Calculated properties

formula, system, functional, remark, 1/κ_defective − 1/κ_pristine at 300 K [m K/kW]
beta-silicon nitride, "As-on-Si substitution (As_Si), orientationally averaged, 1×10²⁰ cm⁻³ defects in the -3 charge state, As displaced on relaxation into an interstitial–vacancy-like pair, without phonon–carrier scattering", HSE06 (partly with r²SCAN force constants) + T-matrix and Boltzmann transport, the same calculation in r2SCAN missed its lab check on dopants that give free carriers; the defect's scattering is probably a little low; this method makes the pure crystal's conductivity far too high, 11